- rutile TiO2 (space group P42/mnm), Ga on Ti's site next to interstitial H, charge 0, atom: Ti with 6 O at 1.85 to 2.13 Å and 1 H at 2.37 Å, 2.4 Å from the defect: r2SCAN Ti Bader charge q (ground state) 2.33 e, defect-induced change in the Bader charge on titanium -0.02 e